orthorhombic PbSi3C2Ge2 (Cmm2); r²SCAN; volume 16.8 Å³/atom
trigonal Se (P3221); PBE+D3(BJ); shear modulus (Hill average) 19.02 GPa; Young's modulus (Hill average) 46.41 GPa; energy relative to the P3121 structure 0.00 meV/atom [measured: shear modulus 6.46 GPa (gray), Young's modulus 24 GPa]
cubic PtMg2 (Fm-3m); revPBE (remark: without LO-TO splitting); highest zone-center phonon 263 cm-1
tetragonal Li4NbO4 (I4/m); GGA-PBE; lattice constant a 7.702 Å; lattice constant c 3.293 Å; density 3.139 g/cm³; mean distance to the nearest neighbour 1.944 Å